Within DFT (r2SCAN), H_i in a-In-Ga-Zn-O (In:Ga:Zn = 3:1:1) (defect charge -1, H bridging Zn and In at 1.67 and 1.94 Å respectively, H to nearest O 2.76 Å) (remark: a learned potential made the glass; this method's wavenumbers just missed their lab check) is found to have a highest harmonic wavenumber of H of 1473 cm-1 and a Bader charge of H of -0.44 e.
A tantalum atom occupying a gallium lattice site in GaN was studied in hybrid DFT (HSE06), where its emission width at 300 K (hole capture at charge +1) equals 0.57 eV.
The reaction OH* + BuPO3H2 → O2P(OH)Bu* + H2O (BuPO3H2 = butylphosphonic acid) on amorphous WO3 with 4.1 OH per nm² (a model of tungsten's native oxide) (1.46 nm² cell) was studied in rev-vdW-DF2//r2SCAN+rVV10 (remark: r2SCAN+rVV10 missed its lab check on barriers; from a constrained structure, not a true saddle; one patch of a glass that a learned potential made), where its activation barrier (from the adsorbed state) equals 1.14 eV and its transition-state energy (relative to the separated reactants) equals -0.44 eV.
wurtzite AlN with 4.17% B on the cation sublattice (single-domain (0001) epitaxial film, +3% biaxial strain, alloy modeled by one Al46B2N48 SQS) was studied in r2SCAN+rVV10 (remark: not checked against measurements), where its piezoelectric constant e33 equals 2.13 C/m², its piezoelectric constant e31 equals -0.41 C/m², its piezoelectric constant e15 equals -0.03 C/m² and its piezoelectric constant e31,f of a clamped film equals -1.18 C/m².
the gas-phase dissociative ionization e⁻ + MoO(NMe2)2 → MoO(NMe2) + NMe2⁺ + 2 e⁻ was studied in PBE0-D3(BJ)//ωB97X-D3(BJ) (remark: not checked against measurements; a ground state's spin is unsure; the ion is taken intact, though it has a lower isomer), where its thermochemical threshold energy at 0 K equals 11.74 eV.
Within DFT (r2SCAN), the complex formed by fluorine in an interstitial position and a carbon atom occupying an oxygen lattice site in α-quartz O2Si (P3221, No. 154) (defect charge of -1) is found to have a Bader charge of O (one atom 3.3 Å from the defect's centre) of -1.62 e, a Bader charge of O (mean over 2 atoms 3.4 Å from the defect's centre) of -1.62 e and a Bader charge of Si (one atom 3.6 Å from the defect's centre) of 3.23 e.
Within DFT (r2SCAN), a free-standing (100) slab, 0.77 nm thick, of NiSi (Pnma, No. 62) (12 atomic layers, Si termination top and bottom, bulk-truncated d_12(Si–Ni) = 0.87 Å, ordered F adatoms (5.4 nm⁻²) on the top face only) is found to have a relaxed interlayer spacing (layers 1 and 2 from the top) of 0.823 Å, a relaxed interlayer spacing (layers 2 and 3 from the top) of 0.171 Å and a relaxed interlayer spacing (layers 3 and 4 from the top) of 0.627 Å.
Within transition-state theory on PBEsol with r2SCAN+rVV10's prefactor, a single Ir adatom at a B-type step on Ir(111) with Mg in every other edge site (remark: the same calculation in r2SCAN+rVV10 missed its lab check on barriers; the adatom is metastable, as it's lower once it enters or rearranges the surface; the added element's arrangement is assumed) is found to have a rate per path of hopping along the step's foot (25 °C) of 0.69 s⁻¹, a rate per path of hopping along the step's foot (100 °C) of 220 s⁻¹, a rate per path of hopping along the step's foot (250 °C) of 160000 s⁻¹ and a rate per path of hopping along the step's foot (400 °C) of 6.1e+06 s⁻¹.
Within r2SCAN+rVV10, a loss peak (mostly the Si-H stretch of SiH2 bonded to Cl and Si) in the infrared difference spectrum (after less before, reacting groups only, field normal to the surface, 20 cm-1 line width) of the step SiH2Cl* → SiH* + HCl(g) (at two bonded surface atoms (Si-SiH2Cl and Si-H)) on H-terminated Si(110) (apart from the reaction site) (simulation cell of 1.3 nm²) (remark: the product may have lower forms) is found to have a harmonic wavenumber of 2210 cm-1.
gaseous Ir(OAc) (name: (acetato)iridium) was studied in r2SCAN-D4//ωB97X-D3(BJ) (remark: not checked against measurements; a ground state's spin is unsure; not a one-electron transition, so may not be a spectrum's first strong band), where its vertical ionization energy equals 8.06 eV.
Within RPBE//r2SCAN+rVV10, the reaction Si3H8(g) → Si2H5* + SiH3* (dissociative adsorption; the two halves go to facing atoms of two dimer rows) at whichever two nearby dimer atoms give the lowest path (bare Ge and bare Ge) on clean Ge(001)-2×1 (2.56 nm² cell) (remark: r2SCAN+rVV10 missed its lab check on barriers) is found to have an activation barrier (from the adsorbed state) of 0.65 eV, a transition-state energy (relative to the separated reactants) of 0.94 eV, a reverse barrier of 1.42 eV and an overall barrier (largest rise from any state to a later one) of 0.94 eV.
Within RPBE on r2SCAN geometries, hafnium in place of an tantalum atom in amorphous Ta4N5 (sample mean, one value per site) (remark: not checked against measurements; a learned potential made the glass; sites were chosen for an easy hop of the host's atom) is found to have a binding energy to a neighbouring Ta vacancy (positive if they attract) of 0.15 eV, a barrier to hop into a neighbouring Ta vacancy of 0.72 eV and an activation energy of the vacancy hop relative to Ta's own (barrier difference less binding) of -0.37 eV.
nitrogen incorporated in place of oxygen in an amorphous oxide of In, Ga and Zn in the atomic ratio 1:1:2 (O site, originally CN = 3 with r(O–Ga) = 1.86, 1.88 Å and r(O–Zn) = 1.99 Å, E_C − E_F = 0, w.r.t. ½N2 and ½O2) was studied in hybrid DFT (HSE06) (remark: a learned potential made the glass; not checked against measurements, and a related check on crystals missed; one site in one model; includes a lasting rearrangement of the glass), where its formation energy (charge +1) equals 6.08 eV.
Within HSE06 on r2SCAN+rVV10 geometries, monoclinic (P21/c) ZrO2 with Be on 6.25% of the cation sites and compensating vacancies on 3.12% of the O sites (stress-free, one quasi-random Zr30Be2O62 cell) (remark: not checked against measurements) is found to have a calculated band gap (counting any defect levels) of 5.24 eV.
Within B2GP-PLYP-D3(BJ)//ωB97X-D3(BJ), e + CHClI → Cl + CHI+ + 2e (dissociative ionization, gas phase) (remark: not checked against measurements) is found to have a thermochemical threshold energy at 0 K of 12.19 eV.
gaseous SiHClBr⁻ (singlet, anion of: bromochlorosilyl radical) was studied in ωB97X-D3(BJ), where its Si-H distance equals 1.526 Å, its Si-Cl distance equals 2.203 Å, its Si-Br distance equals 2.393 Å, its Br-Si-Cl angle equals 99 degrees, its Br-Si-H angle equals 92 degrees and its Cl-Si-H angle equals 93 degrees.
Within RPBE on r2SCAN+rVV10 geometries, one Ta atom on free-standing monolayer 1H-MoS2 with a vacancy of one Mo and all its six S neighbours (remark: the same calculation in r2SCAN+rVV10 missed its lab check; the empty opening is metastable) is found to have a binding energy (at its deepest site, against the free atom, positive if bound) of 9.30 eV, an energy relative to the free atom (at the transition state for passing through) of -8.28 eV, an energy relative to an adatom on the pristine sheet (at its deepest site) of -6.99 eV and an energy relative to an adatom on the pristine sheet (at the transition state for passing through) of -5.97 eV.
one Ni atom on free-standing monolayer 1H-NbS2 with one S vacancy in the upper face (where it lands from below) was studied in rev-vdW-DF2, where its Bader charge of Ni equals 0.23 e, its Hirshfeld moment of Ni equals 0.00 μB, its net spin moment equals 0 μB, its shortest Ni-S distance equals 2.10 Å and its shortest Ni-Nb distance equals 2.65 Å.
Si substituting for Al paired with C substituting for N at the 180° domain wall on (21-30) in wurtzite AlN (IDB* inversion domain boundary, kinks every 2½ unit cells, wall step by motion of these kinks, defect charge 0, positions (0.333, 0.667, 0) and (0.333, 0.667, -0.5) in units of the nonpolar parent's lattice vectors, 1 defect per 82 Å² of wall) was studied in PBEsol on r2SCAN+rVV10 geometries (remark: not checked against measurements), where its binding energy to the wall (positive if they attract) equals 0.100 eV and its size of its energy difference between the two domains equals 0.704 eV.
α-PbO2-type TiO2 with 1 Pb substituted for Ti and 1 O vacancy per 8 formula units (lowest-energy configuration found, zero stress) was studied in DFT-PBEsol (remark: the same calculation in r2SCAN+rVV10 missed its lab check; the rutile cell is partly reconstructed; the α-PbO2-type cell is partly reconstructed; these methods wrongly put other TiO2 phases below rutile; the α-PbO2-type cell's phonons weren't tested), where its energy relative to the rutile phase equals -57.4 meV per formula unit.
Within RPBE//rev-vdW-DF2, MoO2(NH)Cl2* on the Mo/N-terminated β-Mo2N(001) surface (remark: the same calculation in rev-vdW-DF2 missed its lab check) is found to have a formation energy (against Mo(s), HCl(g), NH3(g), H2O(g) and H2(g)) of -3.50 eV.
Cu in place of one Nb atom 4.6 Å below the Nb(110) surface was studied in r2SCAN+rVV10 on rescaled rev-vdW-DF2 geometries (remark: the same calculation in rev-vdW-DF2 missed its lab check on pure metals), where its substitution energy (Cu taken from solid Cu, Nb returned to solid Nb) equals 0.41 eV.
Within B2GP-PLYP-D3(BJ)//ωB97X-D3(BJ), the gas-phase ion-pair formation e⁻ + RhMeCl2 → RhMeCl⁺ + Cl⁻ + e⁻ (remark: not checked against measurements; a ground state's spin is unsure) is found to have a thermochemical threshold energy at 0 K of 8.12 eV.
one Si-for-Al substitution 1.1 Å deep in Al3Ti(110) with Al termination was studied in BEEF-vdW on rescaled rev-vdW-DF2 geometries (remark: the same calculation in rev-vdW-DF2 missed its lab check on pure metals), where its substitution energy (Si taken from solid Si, Al returned to solid Al) equals -0.15 eV and its segregation energy (from the like site 4.0 Å deep, negative if this site is favored) equals 0.12 eV.